Simulation summary

* Cu in Fm-3m, step along [001] on the (110) surface, unreconstructed, one layer high, from the vicinal (430) surface with terraces 8.8 Å wide: RPBE on rescaled PBEsol geometries (remark: the same calculation in r2SCAN+rVV10 missed its lab check) step energy per repeat unit along the edge 115 meV, step line energy 31.3 meV/Å
* Rh in Fm-3m, step along [011] on the (100) surface, unreconstructed, one layer high, from the vicinal (11 -1 1) surface with terraces 14.7 Å wide: LDA on rescaled PBEsol geometries (remark: the same calculation in r2SCAN+rVV10 missed its lab check) step energy per repeat unit along the edge 246 meV, step line energy 92.5 meV/Å
* AlRu in Pm-3m, #221, step along [011] on the Al-terminated (100) surface, unreconstructed, one layer high, from the vicinal (5 -1 1) surface with terraces 10.5 Å wide, third lowest-energy edge termination in PBEsol at midway chemical potentials, whose least coordinated atom is Al with 7 neighbours, with 1 fewer Al atom per period than the crystal and its terraces would have: LDA on rescaled PBEsol geometries (remark: the same calculation in r2SCAN+rVV10 missed its lab check) step formation energy per period at chemical potentials midway between the elemental limits 2417 meV, E_step per unit length (μ midway between the pure-element limits) 577.1 meV/Å, ruthenium-rich step-edge formation energy per repeat (μ_Ru at its pure-element value) 1789 meV, aluminum-rich step-edge formation energy per repeat (μ_Al at its pure-element value) 3045 meV
* TiN in Fm-3m, #225, open ledge along [11-2] on the (111) surface terminated by the N layer, unreconstructed, one layer high, from the vicinal (375) surface with terraces 7.4 Å wide, second lowest-energy edge termination in PBEsol at midway chemical potentials, whose least coordinated atom is N with 2 neighbours, stoichiometric: r2SCAN+rVV10 on rescaled PBEsol geometries (remark: this method missed its lab check; a single point with large forces left, so relaxing it would change the energy; may include a rearrangement that the flat terrace's cell can't make; the unreconstructed terrace may be unstable against steps) step energy per repeat unit along the edge 1074 meV, step line energy 207.1 meV/Å
* Mo in Im-3m, #229, step edge parallel to [1-11] between (110) terraces, unreconstructed, monatomic step, from vicinal (5 4 -1), terrace width 11.5 Å: RPBE on rescaled PBEsol geometries (remark: the same calculation in r2SCAN+rVV10 missed its lab check) step energy per repeat unit along the edge 388 meV, step line energy 141.3 meV/Å
* Ru in P63/mmc, #194, step edge parallel to [-12-10] between (10-10) terraces, monolayer-high step on the unreconstructed (20-21) vicinal surface, 8.5 Å wide terraces with closely spaced top two planes, edge termination second lowest in PBEsol energy, with 6-fold coordinated Ru as its least coordinated atom: r2SCAN+rVV10 on rescaled PBEsol geometries (remark: this method missed its lab check) step energy per repeat unit along the edge 757 meV, step line energy 280.4 meV/Å
* NiAl in Pm-3m, step along [011] on the Al-ended (100) surface, unreconstructed, one layer high, from the vicinal (2 -1 1) surface with terraces 4.0 Å wide, lowest-energy edge termination in PBEsol at midway chemical potentials, whose least coordinated atom is Al with 6 neighbours, stoichiometric: RPBE on rescaled PBEsol geometries (remark: the same calculation in r2SCAN+rVV10 missed its lab check) step energy per repeat unit along the edge 391 meV, step line energy 94.9 meV/Å
* WSi2, step edge parallel to [1-11] between (110) terraces, C11b structure, unreconstructed, one layer high, from the vicinal (3 2 -1) surface with terraces 9.8 Å wide, lowest-energy edge termination in PBEsol at midway chemical potentials, whose least coordinated atom is Si with 5 neighbours, stoichiometric: RPBE on rescaled PBEsol geometries (remark: the same calculation in r2SCAN+rVV10 missed its lab check) step energy per repeat unit along the edge 273 meV, step line energy 59.7 meV/Å
* Al in Fm-3m, #225, B step edge (close-packed, triangular microfacet) on the (111) face, unreconstructed, monatomic step, from vicinal (553), terrace width 10.7 Å: RPBE on rescaled PBEsol geometries (remark: the same calculation in r2SCAN+rVV10 missed its lab check) step energy per repeat unit along the edge 216 meV, step line energy 75.1 meV/Å
* Ir in Fm-3m, #225, open [11-2] step on the (111) surface, unreconstructed, monatomic step, from vicinal (465), terrace width 13.6 Å: RPBE on rescaled PBEsol geometries (remark: the same calculation in r2SCAN+rVV10 missed its lab check) step energy per repeat unit along the edge 1157 meV, step line energy 243.0 meV/Å